Compound & Symmetry & Case & Functional & Remark & Result \\
\hline
Zn$_{2}$PtBa & No. 166 & - & PBEsol & without LO-TO splitting & ω$_{max}$(Γ) 188 cm-1 \\
chalcopyrite magnesium silicon arsenide & No. 122 & - & PET-OMAD-S (machine-learned potential) & - & cell volume per atom 23.4 Å³/atom \\
BaCu2SiSe2Te2 & C2 & - & PET-OMat-S (machine-learned potential) & - & B$_{0}$ 30 GPa \\
Ni$_{2}$HfSi$_{2}$ & No. 139 & at 10 GPa & HSE06 & - & cell volume per atom 12.7 Å³/atom \\
SnPb$_{3}$S$_{4}$ & No. 166 & - & SCAN & - & cell volume per atom 25.8 Å³/atom \\
GaBNAs & No. 38 & - & rev-vdW-DF2 & - & conduction-band effective mass 0.30 m_e \\
Cu$_2$CdPbS$_4$ & I$\bar{4}$2m, No. 121 & - & PBEsol & - & density of states within about 0.2 eV of the Fermi energy 0.257 states/eV per atom; arithmetic mean of the Voigt and Reuss shear moduli 20.77 GPa; E$_{Hill}$ 56.58 GPa; single-crystal elastic constant C11 85.14 GPa; single-crystal elastic constant C12 60.48 GPa; single-crystal elastic constant C13 59.81 GPa \\
PbRaLi$_{2}$Se$_{4}$ & No. 121 & - & HISS & - & lowest zone-center optical phonon frequency (negative if imaginary) 55.13 cm-1 \\
NaInSe2 & P-6m2 & - & r²SCAN-L & - & heat of formation -0.62 eV/atom \\
rhombohedral perovskite AlBiO$_{3}$ & - & +0.8% biaxial strain in the (11-20) plane & MACE-MPA-0+D3(BJ) (machine-learned potential) & - & energy difference ΔE with respect to the unstrained lattice 1.114 meV atom⁻¹; average in-plane stress (tensile positive) 1.951 GPa \\
H$_{4}$SnP$_{2}$F$_{2}$ & No. 12 & -3% biaxial strain in the (001) plane & HSE06+D3(BJ) & - & calculated band-gap energy 2.37 eV \\
Ni3CuSn2 & P6/mmm & - & PBEsol & - & cell volume per atom 15.7 Å³/atom \\